First-principles data

crystal, case, theory, remark, result
Si dangling bond with two Si and one O back bonds near the Si(001)/Al₂O₃ interface, "0.6 Å into the Si from interface 2, the lower (001) face of Si against Al2O3, total charge 0, reaction: Si• + HCl → Si-Cl + H", r²SCAN, "one path at one site in one model; the released atom ends up bonded, not free; an end point may not be fully relaxed; the path dips below its start; not checked against measurements", energy of the initial state with respect to the neutral dangling bond plus free HCl 0.65 eV
a Si dangling bond (backed by two O and one Ge) near the interface of SiO2 on Ge(001), "1.1 Å into the amorphous SiO2 from interface 2, total charge 0, reaction: Si• + HCl → Si-Cl + H", LC-ωPBE, one path at one site in one model; not checked against measurements, energy of the initial state with respect to the neutral dangling bond plus free HCl 0.65 eV; ΔETS vs. DB⁰ + HCl(g) 0.84 eV; reaction energy from isolated reactants to isolated products 0.01 eV
silicon dangling bond back-bonded to three silicon atoms near the interface of HfSiO₄ with Si(001), "0.5 Å into the Si from interface 2, the lower (001) face of Si against HfSiO4, total charge 0, reaction: Si• + HCl → Si-Cl + H", r2SCAN+rVV10, "one path at one site in one model; the released atom ends up bonded, not free; not checked against measurements", energy of the initial state with respect to the neutral dangling bond plus free HCl -0.09 eV; energy change from the isolated neutral dangling bond and gaseous HCl to the final state -1.39 eV
a Ge dangling bond (backed by three Ge) near the interface of Al2O3 on Ge(001), "0.6 Å into the Ge from interface 2, the lower (001) face of Ge against Al2O3, total charge 0, reaction: among the atoms of Ge• + HCl, a step that breaks O-Al, Al-Cl, O-H and Al-Cl and forms Ge-Cl, Ge-H and Al-O", r²SCAN, one path at one site in one model; not checked against measurements, energy of the initial state with respect to the neutral dangling bond plus free HCl -1.34 eV; energy change from the isolated neutral dangling bond and gaseous HCl to the final state 0.68 eV